gas-phase reaction NiCl2(NH2Me) → NiCl2 + MeNH2
functional: r²SCAN-D4//PBE0-D3(BJ)
remark: this method missed its lab check
ΔH_diss(298 K) of the bond: 131.8 kJ mol⁻¹